DFT results

With PBEsol, we obtain for an Au_Zn center in OZn (q = -1, with off-site relaxation of the gold atom) an interatomic distance between Au and the closest of the oxygen atoms neighboring it or its unrelaxed position of 2.05 Å, a k_stretch(Au–O) for the O closest to Au among those adjacent to it or to its initial site of 11.6 eV/Å², a 2nd shortest Au–O distance, counting neighbors of Au and of its unrelaxed position of 2.06 Å, a spring constant for stretching between gold and the 2nd closest oxygen atom adjacent to it or to its initial position of 10.7 eV/Å², an interatomic distance between Au and the closest of the zinc atoms neighboring it or its unrelaxed position of 2.57 Å and a k_stretch(Au–Zn) for the Zn closest to Au among those adjacent to it or to its initial site of 4.5 eV/Å².